DFT results

crystal & symmetry & case & theory & remark & result & expt. \\
\hline
wurtzite AlN & - & ruthenium incorporated on the aluminum sublattice (RuAl), 1/36 substitution & HSE06 & doubtful: it includes the strain energy of another functional's geometry & substitution energy 6.74 eV & - \\
chalcopyrite-type ZnSiP2 & - & magnesium incorporated on the zinc sublattice (MgZn), 1/8 substitution & PBEsol & doubtful & calculated widest gap near the Fermi level 1.160 eV & undoped ZnSiP2 (chalcopyrite, I-42d): band gap 2.05 eV (single crystal, 298 K, approximate value) \\
rhombohedral AlBAs2 & R3m, #160 & (11-20) facet, film thickness 5.5 Å & LDA & doubtful: it includes the strain energy of another functional's geometry & surface energy 0.78 J/m2 & - \\
rhombohedral Ga4AlPSb4 & R3m, #160 & zinc incorporated on the gallium sublattice (ZnGa) (site 3 of 4), 1/12 substitution & LDA & doubtful: it includes the strain energy of another functional's geometry & substitution energy 0.38 eV & - \\